| Crystal | Case | Theory | Remark | ¹⁷O C_Q [MHz] |
|---|---|---|---|---|
| amorphous In-Ga-Zn oxide (In:Ga:Zn = 1:1:2) | O atom (bonded to 3 In at 2.06 to 2.13 Å), defect-free, quenched sample 1 | LAK on r2SCAN geometries | such values missed their lab check; a learned potential made the glass | 3.95 |